{"compound": "bare Ru(0001)", "system": "reaction [C4H9N]H* + HfCp(NMe2)3 → [C4H9N]Hf(C5H5)(NMe2)2* + HNMe2 (HfCp(NMe2)3 = (cyclopentadienyl)tris(dimethylamido)hafnium) at a full inhibitor layer of butylamine (bound by BuNH2 → C4H10N* + ½ H2; 2.5 per nm²), 1.57 nm² cell, gas at 10 Pa", "method": "transition-state theory on r2SCAN+rVV10", "remark": "not checked against measurements; an unconfirmed saddle; with estimated vibrations", "log10 of the frequency factor for reaction of the adsorbed molecule in s⁻¹ at 250 °C": 8.4, "log10 of the forward rate constant from the adsorbed state (s⁻¹) at 250 °C": -3.0}
{"compound": "amorphous In-Ga-Zn oxide (In:Ga:Zn = 1:3:2)", "system": "O atom (bonded to 1 Ga and 2 Zn at 1.79 to 1.92 Å), defect-free, quenched sample 3", "method": "r²SCAN", "remark": "such values missed their lab check; a learned potential made the glass", "C_Q(¹⁷O) [MHz]": 4.60, "asymmetry η_Q of the quadrupole coupling tensor": 0.82}
{"compound": "organosilicate glass (SiCOH) with one methyl group to each Si (modelled as Si22C22O33H66)", "system": "one H2O molecule, at one cell's lowest site, centred 2.29 Å from the nearest atom of the undisturbed glass, closest contact H to O 2.09 Å", "method": "r2SCAN+rVV10", "remark": "not checked against measurements; the glass is a bond-switching model", "incorporation energy E_inc (free-gas reference, negative means bound) [eV]": -0.47, "solution-energy zero-point correction ΔE_ZPE [eV]": 0.07}
{"compound": "gaseous AlCl(OH)", "system": "name: chloro(hydroxo)aluminium", "method": "ωB97X-D3(BJ)", "Al–Cl interatomic distance [Å]": 2.103, "Al–O interatomic distance [Å]": 1.698, "∠Cl–Al–O [deg]": 117}
{"compound": "gas-phase ligand exchange NiCp2 + AlH3 → NiHCp + AlH2Cp", "method": "PBE0-D3(BJ)//ωB97X-D3(BJ)", "remark": "not checked against measurements", "enthalpy change from reactants to products at 298 K [kJ mol⁻¹]": 77.7}
{"compound": "gaseous Ta(NEtMe)3", "system": "name: tris(ethylmethylamido)tantalum", "method": "ωB97M-V//ωB97X-D3(BJ)", "remark": "not checked against measurements", "ionisation energy (vertical) [eV]": 5.06, "adiabatic ionization energy [eV]": 4.83}
{"compound": "Li2Pt", "space_group": "P6/mmm", "method": "TASK", "remark": "not checked against measurements; the lattice has imaginary phonons at 295 K in one or more functionals", "ρλ along the a axis at constant λ [×10⁻¹⁶ Ω m²]": 27.8, "ρ₀λ product along c (constant mean free path approximation) [×10⁻¹⁶ Ω m²]": 6.67, "direction-averaged ρ₀λ product (constant mean free path approximation) [×10⁻¹⁶ Ω m²]": 13.5}
{"compound": "theta-tantalum mononitride", "system": "Au replacing Ta (Au_Ta)", "method": "RPBE", "remark": "not checked against measurements", "lowest eigenvalue of the elastic dipole tensor (positive for lattice expansion) [eV]": 1.6, "P_2, elastic dipole tensor eigenvalue with P_1 ≤ P_2 ≤ P_3 (positive for expansion) [eV]": 11.0, "elastic dipole tensor, max. principal value (> 0 for expansion) [eV]": 11.0}
{"compound": "a-InZnO (In:Zn = 1:5)", "system": "Zn atom (bonded to 5 O; 3.56 Å from the defect) at an O vacancy holding one H (charge -1; as H on metal; the missing O was bonded to 4 Zn; nearest metals Zn at 1.8 Å, Zn at 1.9 Å, Zn at 2.4 Å, Zn at 2.6 Å and Zn at 3.2 Å)", "method": "r²SCAN", "remark": "such values missed their lab check; a learned potential made the glass; it may ionize in a larger cell; metals trap two of the electrons, and in HSE06 such forms are almost never as stable as charge +1", "⁶⁷Zn quadrupolar coupling constant C_Q [MHz]": 19.6, "asymmetry η_Q of the quadrupole coupling tensor": 0.35}
{"compound": "titanium monocarbide", "space_group": "Fm-3m", "system": "Cu diffusing by the vacancy mechanism, on C's site, paired with a vacancy of C", "method": "r²SCAN", "remark": "not checked against measurements; activation energies built on it missed their lab check", "E_m (3D) [eV]": 2.72, "energy of the highest solute–vacancy exchange transition state above the lowest-energy solute–vacancy pair [eV]": 1.03}
{"compound": "polar o-phase (Pca21) ZrO2 (011) film with 8 layers of metal ions and vacuum on both sides", "system": "polar axis c, with 3 H2O taken up on each face per 38 Å² cell", "method": "one-shot HSE06 on r2SCAN+rVV10 orbitals and geometries", "remark": "not checked against measurements; sensitive to the arrangement of H; the k-mesh can miss a band edge", "electron affinity from the bulk CBM at the positive polar surface [eV]": 0.81, "depth of the bulk conduction band minimum below the vacuum level of the negative polar face [eV]": 2.86}
{"compound": "amorphous InGaZnO4 (cooled at 3 K/ps)", "system": "Ga atom (neighbours O at 1.80, 1.82, 1.84 and 1.93 Å; nearest metal In at 2.98 Å; 2.61 Å from the defect) at interstitial H (charge 0; as H on metal; nearest metals Zn at 1.8 Å, Ga at 2.1 Å, Ga at 2.4 Å, Ga at 2.6 Å and Ga at 3.3 Å)", "method": "HSE06 on r2SCAN geometries", "remark": "a learned potential made the glass; the structure isn't a minimum in HSE06; this method's Ga and In couplings were 30 to 70% too small in two measured radicals; the isotropic part lacks core polarization; this form is never the stable one in HSE06", "isotropic hyperfine parameter for ⁶⁹Ga [MHz]": -22.8, "⁶⁹Ga principal hyperfine coupling (smallest in magnitude) [MHz]": -22.1, "⁶⁹Ga hyperfine coupling A_yy (intermediate-magnitude principal value) [MHz]": -22.8, "principal ⁶⁹Ga HFCC (largest in magnitude) [MHz]": -23.5}